Simulation summary

ωB97M-V/C-PCM//B3LYP-D4 predicts that the conversion of HF and Ge(OH)(GeH<sub>3</sub>)<sub>3</sub> to GeH<sub>4</sub> and GeF(OH)(GeH<sub>3</sub>)<sub>2</sub> in an aqueous medium (undissociated molecules at 1 mol/L in pure water, no explicit solvent) (remark: checked against only a few measurements) has a ΔG of reaction (25 °C) of -42.4 kJ mol⁻¹.
r²SCAN-D4/SMD//B3LYP-D4 predicts that the conversion of H<sub>2</sub>O and SiH<sub>3</sub>(GeH<sub>3</sub>) to H<sub>2</sub> and GeH<sub>2</sub>(OH)(SiH<sub>3</sub>) in an aqueous medium (undissociated molecules at 1 mol/L in pure water, no explicit solvent) (remark: checked against only a few measurements) has a ΔG of reaction (25 °C) of 2.9 kJ mol⁻¹.
ωB97M-V/C-PCM//B3LYP-D4 predicts that the aqueous reaction HF + H8N4Si2 (SMILES N[Si]1(N)N[SiH2]N1) → SiF(NH2)2(NHSiH2NH2) (undissociated molecules at 1 mol/L in pure water, no explicit solvent) (remark: checked against only a few measurements) has a ΔG of reaction (25 °C) of -130.6 kJ mol⁻¹.
PBE0-D3(BJ)/SMD//B3LYP-D4 predicts that the conversion of H<sub>2</sub>O and SiBr(SiH<sub>3</sub>)<sub>3</sub> to HBr and Si(OH)(SiH<sub>3</sub>)<sub>3</sub> in an aqueous medium (undissociated molecules at 1 mol/L in pure water, no explicit solvent) (remark: checked against only a few measurements) has a ΔG of reaction (25 °C) of 33.8 kJ mol⁻¹.
r²SCAN-D4/SMD//B3LYP-D4 gives the aqueous process that converts H<sub>2</sub>O<sub>2</sub> + Zn(OH)(OSn(OH)<sub>3</sub>)(H<sub>2</sub>O)<sub>2</sub> to Sn(OH)<sub>3</sub>(OOH) + Zn(OH)<sub>2</sub>(H<sub>2</sub>O)<sub>2</sub> (undissociated molecules at 1 mol/L in pure water, no explicit solvent) (remark: checked against only a few measurements) a ΔG of reaction (25 °C) of 19.7 kJ mol⁻¹.
PBE0-D3(BJ)/SMD//B3LYP-D4 gives the aqueous reaction CH3C(O)OOH + H14Si9 (SMILES [SiH2]1[SiH]2[SiH2][SiH]3[SiH2][SiH]1[SiH2][SiH]3[SiH2]2) → CH3COOH + H14OSi9 (SMILES O1[SiH]2[SiH2][SiH]3[SiH2][SiH]1[SiH2][SiH]([SiH2]2)[SiH2]3) (undissociated molecules at 1 mol/L in pure water, no explicit solvent) (remark: checked against only a few measurements) a ΔG of reaction (25 °C) of -446.7 kJ mol⁻¹.
LC-ωPBE-D3(BJ)/SMD//B3LYP-D4 predicts that the conversion of HCl and Si(OH)<sub>3</sub>(OHfF<sub>3</sub>) to Si(OH)<sub>4</sub> and HfF<sub>3</sub>Cl in an aqueous medium (undissociated molecules at 1 mol/L in pure water, no explicit solvent) (remark: checked against only a few measurements) has a ΔG of reaction (25 °C) of -5.1 kJ mol⁻¹.
PBE0-D3(BJ)/SMD//B3LYP-D4 gives CH<sub>3</sub>COOH + Ge(OH)<sub>3</sub>(OSiH<sub>3</sub>) → Ge(OH)<sub>3</sub>(OC(O)(CH<sub>3</sub>)) + SiH<sub>3</sub>(OH) in water (undissociated molecules at 1 mol/L in pure water, no explicit solvent) (remark: checked against only a few measurements) a ΔG of reaction (25 °C) of 13.7 kJ mol⁻¹.